Computed values

DFT (LDA) predicts that a neutral Si vacancy defect in Zr3Co4Ge2Si2 (#71) (33-atom host supercell, chemical potentials taken from the elemental phases) (remark: doubtful: it includes the strain energy of another functional's geometry) has a formation energy of 4.10 eV.
r2SCAN+rVV10 predicts that a (010)-oriented surface of rhodium nickel silicide RhNi3Si2 (#26) (6.9 Å thin film) has a surface energy of 2.59 J/m².